Calculated properties

[PBEsol] Ta2WCo9 [P-3m1]: mean atomic volume = 11.4 Å³/atom
[optB88-vdW] MgIrZn2 [I-4m2, #119], Au_Mg, 1-in-9 replacement: electronic density of states near the Fermi level (within about 0.4 eV) = 0.363 states/eV per atom